First-principles data

formula, symmetry, system, method, remark, result
Co, P63/mmc, "free-standing 3.96 nm thick (0001) film, 20 atomic layers, 300 K, current along [1-100]", r2SCAN on rescaled PBEsol geometries, not checked against measurements, width-normalized ballistic conductance 52.0 G₀/nm; specific ballistic conductance Gb/A 1.01 ×10¹⁵ S/m²; specific ballistic conductance (G/A) divided by its bulk value 0.980; conductivity relative to bulk at the same constant relaxation time 1.01; relative contribution of the majority spin channel to the total ballistic conductance 51 %
niobium disilicide, P6₂22, "unsupported (10-11) film with a thickness of 0.78 nm, made, 20-layer slab, Si-terminated on both sides, outermost Si–Si interlayer spacing 0.67 Å before relaxation, transport along [11-2-3] at 300 K", PBEsol + non-self-consistent spin-orbit coupling on rescaled r2SCAN geometries, not checked against measurements; partly reconstructed from the ideal cut, width-normalized ballistic conductance 1.84 G₀/nm; specific ballistic conductance Gb/A 0.183 ×10¹⁵ S/m²; specific ballistic conductance (G/A) divided by its bulk value 0.485; conductivity relative to bulk at the same constant relaxation time 0.212
RhSi, Pnma, "free-standing 0.93 nm thick (010) film, 6 atomic layers, 300 K, current along [100]", PBEsol + non-self-consistent spin-orbit coupling on rescaled r2SCAN geometries, not checked against measurements, width-normalized ballistic conductance 2.74 G₀/nm; specific ballistic conductance Gb/A 0.230 ×10¹⁵ S/m²; specific ballistic conductance (G/A) divided by its bulk value 1.95; conductivity relative to bulk at the same constant relaxation time 3.13
rhenium, P6₃/mmc, "unsupported (0001) film with a thickness of 4.02 nm, made, conduction along [11-20] at 300 K, 18 atomic planes thick", PBEsol on rescaled r2SCAN geometries, not checked against measurements; a lower magnetic state may have been missed, width-normalized ballistic conductance 54.0 G₀/nm; specific ballistic conductance Gb/A 1.05 ×10¹⁵ S/m²; specific ballistic conductance (G/A) divided by its bulk value 0.905; conductivity relative to bulk at the same constant relaxation time 0.883
hafnium nitride, Fm-3m, "unsupported (100) film with a thickness of 1.13 nm, made, conduction along [001] at 300 K, 5 atomic planes thick", PBEsol on rescaled r2SCAN geometries, not checked against measurements, width-normalized ballistic conductance 13.2 G₀/nm; specific ballistic conductance Gb/A 0.910 ×10¹⁵ S/m²; specific ballistic conductance (G/A) divided by its bulk value 0.844; conductivity relative to bulk at the same constant relaxation time 0.711
osmium monosilicide, Pm-3m, "unsupported (111) film with a thickness of 2.97 nm, made, 35-atomic-layer slab, Si termination on both surfaces, 300 K, current ∥ [1-21]", r2SCAN meta-GGA, not checked against measurements, ballistic conductance per unit width for a Fermi level shift of -0.2 eV 14.0 G₀/nm; ballistic conductance per unit width for a Fermi level shift of -0.1 eV 13.5 G₀/nm; ballistic conductance per unit width for a Fermi level shift of +0.1 eV 14.9 G₀/nm; ballistic conductance per unit width for a Fermi level shift of +0.2 eV 13.3 G₀/nm
Al₃Ir, P6₃/mmc, "unsupported (10-10) film with a thickness of 1.94 nm, made, 16-atomic-layer slab, Al termination on both surfaces, 300 K, current ∥ [1-210]", r2SCAN meta-GGA, not checked against measurements; partly reconstructed from the ideal cut, width-normalized ballistic conductance 9.17 G₀/nm; specific ballistic conductance Gb/A 0.366 ×10¹⁵ S/m²; specific ballistic conductance (G/A) divided by its bulk value 1.56; conductivity relative to bulk at the same constant relaxation time 1.64